DFT results

With r²SCAN+U, we obtain for monoclinic Er7Mn8O24 (space group Pm) a cell volume per atom of 10.9 A^3/atom.

With r²SCAN, we obtain for triclinic NaAgSn2F10·2H2O (space group P1) a cell volume per atom of 12.6 A^3/atom.